r2SCAN run on LiBSe2 in I-42d finished: Bader charge on Se = -0.86 e